{"formula": "NaCoH₂BP₂O₉", "sg": "No. 14", "xc": "r2SCAN+U and HSE06", "static ε_r": 6}
{"formula": "Ga₂GeTe", "sg": "No. 122", "xc": "r2SCAN and r2SCAN+rVV10", "static ε_r": 16}